ZrRhSb (space group F-43m) | PBEsol+SOC | ΔH_f -1.02 eV atom⁻¹
Ti4PdHg (space group P4/mmm) | GGA-PBEsol | elastic tensor component C33 152.1 GPa | elastic tensor component C44 90.62 GPa | VRH Poisson's ratio 0.320 | longitudinal sound velocity v_l (polycrystalline) 5.072 km/s | aggregate shear-wave velocity V_S 2.610 km/s | Debye temperature from elastic constants 341.1 K
CdZnS2 (space group I-42d) | GGA-PBEsol | static k value 9.6
MgCN2 (space group R-3m) | r²SCAN | V/N 10.8 Å³/atom
Na2HfTeO6 (space group R-3) | MS1 | V/N 11.9 Å³/atom
AuGeAs (space group R3m) | GGA-PBEsol (remark: doubtful: the gap is so narrow that the bands may be inverted) | harmonic average of the effective mass of holes over crystal directions 0.201 m_0
BeHgS2 (space group I-42d) | TPSS | theoretical band gap 1.60 eV
Ta2PdAu3 (space group P4mm) | HSE | softest optical mode frequency at q = 0 (negative if unstable) 69.48 cm-1